Compound, Space group, Case, Method, Substitution energy E_sub [eV]
InGaZnO4, "R3m, #160", "Ir_Ga, sublattice concentration 1/4", PET-OMat-S (machine-learned potential), 5.75
CdHg2ZnS4, "I-42m, #121", "Cu_Zn, sublattice concentration 1/4", PET-OMat-S (machine-learned potential), 1.45